| Formula | Space group | System | Functional | Remark | Surface energy [J/m2] |
|---|---|---|---|---|---|
| PdNiGe2 | P21/m | (010) surface, 3.6 Å film | PW91 | doubtful: it includes the strain energy of another functional's geometry | 1.0 |
| (010) TiSc2SiO7 surface | Cm, no. 8 | 8.6-Å-thick slab | LDA | - | 1.5 |
| Sc4O3Se2S | C2 | (100) surface, 4.4 Å film | r2SCAN+D3(BJ) | - | 0.5 |
| (100) intermetallic MgPb surface | Pmma, no. 51 | 8.0-Å-thick slab | r2SCAN | doubtful: it includes the strain energy of another functional's geometry | 0.4 |